Simulation summary

Within DFT-PBEsol, δ-MoN (space group P63mc) is found to have an a of 5.681 Å, a lattice parameter c of 5.631 Å, a crystal density of 9.280 g/cm³, an average nearest-neighbor distance ⟨dNN⟩ of 2.134 Å and a minimum distance from Mo to any other atom of 2.121 Å. When it is measured, a = 5.725, c = 5.608 Å (hexagonal, superstructure cell with doubled axes). When MoN (hexagonal) is measured, the density is 9.2 g/cm³ (298 K).